Computed values

[rigid-ion Morse (force field)] MgZnO2 (110) surface (P4/mmm), 6.4 Å thick film: specific surface energy = 1.1 J/m^2
[MACE-MPA-0 (machine-learned potential)] hexagonal germanium oxide (0001) surface, 9.5 Å thick film: specific surface energy = 0.5 J/m^2
[PW91] TaTiSi2 (100) surface (Cmmm), 5.4 Å thick film (remark: doubtful: it includes the strain energy of another functional's geometry): specific surface energy = 1.9 J/m^2
[PBE] hexagonal zinc(II) sulfide (10-10) surface, 13.1 Å thick film (remark: doubtful: it includes the strain energy of another functional's geometry): specific surface energy = 0.4 J/m^2
[PBEsol] AuCuAl4 (110) surface (Cmme), 11.0 Å thick film: specific surface energy = 1.0 J/m^2
[PBE] LiMnS2 (11-20) surface (R-3m), 7.0 Å thick film (remark: not the ground state): specific surface energy = 0.5 J/m^2
[MACE-MPA-0 (machine-learned potential)] HfO2 (hafnium dioxide) (Pbca), (001) facet, 15.1 Å thick film: specific surface energy = 1.5 J/m^2
[LDA] Ga2GeTe (R3m), (11-20) surface, 4.2 Å film: specific surface energy = 0.5 J/m^2
[PBEsol] anatase-type zirconium oxide (001) surface, 8.0 Å thick film: specific surface energy = 1.2 J/m^2; vs experiment: ZrO2 (monoclinic, P21/c): mean surface energy = 2.9 J/m² (surface enthalpy, hydrated surface, averaged over facets, calorimetry on nanoparticles)
[r²SCAN] In3AsSb2 (11-20) surface (P-3m1), 6.2 Å thick film (remark: doubtful: it includes the strain energy of another functional's geometry): specific surface energy = 0.6 J/m^2
[PBEsol] Ga2Al3P5 (010) surface (Cm), 3.9 Å thick film: specific surface energy = 0.8 J/m^2
[PBE] fluorite-type CoSi2 (Fm-3m), (111) surface, 12.3 Å film (remark: doubtful: it includes the strain energy of another functional's geometry): specific surface energy = 1.5 J/m^2
[WC] hexagonal tungsten mononitride (11-20) surface (P-6m2), 11.5 Å thick film (remark: doubtful: it includes the strain energy of another functional's geometry): specific surface energy = 2.2 J/m^2
[SevenNet-0 (machine-learned potential)] FeCoB2 (010) surface (Amm2), 7.2 Å thick film: specific surface energy = 2.4 J/m^2
[MACE-MPA-0 (machine-learned potential)] Ni (Fm-3m), (111) surface, 13.8 Å film: specific surface energy = 2.6 J/m^2; vs experiment: Ni (Fm-3m): mean surface energy = 2.28 J/m²
[PBE] TiVMnCo (P4mm), (110) surface, 8.3 Å film: specific surface energy = 2.3 J/m^2
[PBEsol] Cs2HF (11-20) surface (R-3m), 8.6 Å thick film: specific surface energy = 0.2 J/m^2
[AM05] C54-titanium disilicide (001) surface, 12.7 Å thick film (remark: doubtful: it includes the strain energy of another functional's geometry): specific surface energy = 2.2 J/m^2
[SevenNet-l3i5 (machine-learned potential)] Ni6SiSe2 (I4mm), (100) surface, 5.3 Å film: specific surface energy = 1.1 J/m^2
[LDA] LiSn (110) surface (P2/m), 5.4 Å thick film (remark: doubtful: it includes the strain energy of another functional's geometry): specific surface energy = 0.6 J/m^2
[PBE] TaNbSi (11-20) surface (P3m1), 8.4 Å thick film: specific surface energy = 2.1 J/m^2
[PW91] GeC (germanium carbide) (R-3m), (11-20) facet, 9.8 Å thick film (remark: doubtful: it includes the strain energy of another functional's geometry): specific surface energy = 1.3 J/m^2
[LDA] Hf2CN (10-10) surface (P-3m1), 8.2 Å thick film (remark: doubtful: it includes the strain energy of another functional's geometry): specific surface energy = 3.1 J/m^2
[LDA] rock salt cadmium(II) sulfide (001) surface (Fm-3m), 8.1 Å thick film: specific surface energy = 0.5 J/m^2
[r²SCAN] GaAl2As3 (010) surface (Imm2), 18.1 Å thick film (remark: doubtful: it includes the strain energy of another functional's geometry): specific surface energy = 0.9 J/m^2
[PBE] rock salt scandium mononitride (001) surface (Fm-3m), 9.0 Å thick film: specific surface energy = 1.2 J/m^2
[PBEsol] Sc2CO (10-10) surface (R-3m), 4.6 Å thick film: specific surface energy = 2.7 J/m^2
[PBE] LuAuGe (11-20) surface (P6_3mc), 8.9 Å thick film: specific surface energy = 1.2 J/m^2
[r²SCAN+D3(BJ)] NaBiSe2 (11-20) surface (R3m), 9.8 Å thick film (remark: doubtful: it includes the strain energy of another functional's geometry): specific surface energy = 0.1 J/m^2
[ADP (force field)] hcp zirconium (0001) surface, 15.5 Å thick film: specific surface energy = 0.9 J/m^2; vs experiment: Zr (α (hcp), P63/mmc): mean surface energy = 1.9 J/m²
[PBE] YAgF4 (11-20) surface (R-3m), 4.0 Å thick film: specific surface energy = 0.2 J/m^2
[r²SCAN+D3(BJ)] Th2Cu (I4/mcm), (101) surface, 6.7 Å film (remark: doubtful: it includes the strain energy of another functional's geometry): specific surface energy = 1.5 J/m^2